DFT results

According to PBEsol, Ge$_{2}$NiRuTi$_{2}$ (Pmn2$_{1}$) has an electronic density of states near the Fermi level (within about 0.4 eV) of 0.685 states/eV per atom, a shear modulus (VRH average) of 73.86 GPa, a Young's modulus (Voigt–Reuss–Hill average) of 194.8 GPa, a Poisson's ratio (Voigt–Reuss–Hill average) of 0.319, a longitudinal acoustic velocity (polycrystalline average) of 5.978 km s⁻¹ and a polycrystalline transverse sound velocity of 3.082 km s⁻¹.
According to r2SCAN, Ag$_{6}$AlGaSn$_{8}$Sr$_{4}$ (I$\bar{4}$2m) (remark: doubtful) has an electronic density of states near the Fermi level (within about 0.4 eV) of 0.254 states/eV per atom.
According to PBEsol, a Fe atom occupying a Ni lattice site (Fe$_{Ni}$) in CuNiRu$_{2}$ (P2/m) (on 1 of 8 sublattice sites) has an electronic density of states near the Fermi level (within about 0.4 eV) of 1.245 states/eV per atom, a spin polarization P close to the Fermi level of -0.20 %, a net μ$_{spin}$ per cell of 2.741 μ_B and a largest on-site spin moment of 2.527 μ_B.
At the r2SCAN level, a Co atom occupying a Si lattice site (Co$_{Si}$) (site 3 of 3) in ordered Si$_{0.5}$Ge$_{0.125}$Sn$_{0.375}$ (Pmm2) (on 1 of 16 sublattice sites) shows an electronic density of states near the Fermi level (within about 0.4 eV) of 0.157 states/eV per atom.
At the r2SCAN+SOC level, a neutral N vacancy defect (Vac$_{N}$) (next to 2 Mo and 3 Zr) in MoN$_{2}$Zr (P$\bar{6}$m2) (cell size N$_{atoms}$ = 32) shows an electronic density of states near the Fermi level (within about 0.4 eV) of 0.409 states/eV per atom.
At the r2SCAN level, a neutral Ni vacancy defect (Vac$_{Ni}$) (next to 2 Fe, 2 Mn, 4 Ni and 4 Pd) in FeMn$_{2}$Ni$_{6}$Pd$_{3}$ (Amm2) (cell size N$_{atoms}$ = 24) shows an electronic density of states near the Fermi level (within about 0.4 eV) of 0.587 states/eV per atom, a spin polarization P close to the Fermi level of -49.33 %, a net μ$_{spin}$ per cell of 31.22 μ_B and a largest on-site spin moment of 3.939 μ_B.
According to r2SCAN, Bi$_{3}$Ga$_{2}$In (P2/m) has an electronic density of states near the Fermi level (within about 0.4 eV) of 0.467 states/eV per atom and a ΔH$_{mix}$ relative to InBi (P4/mmm) and GaBi (P4/mmm) of 3.587 meV atom⁻¹.
According to r2SCAN-L, B$_{2}$W (C2/m) has an electronic density of states near the Fermi level (within about 0.4 eV) of 0.281 states/eV per atom.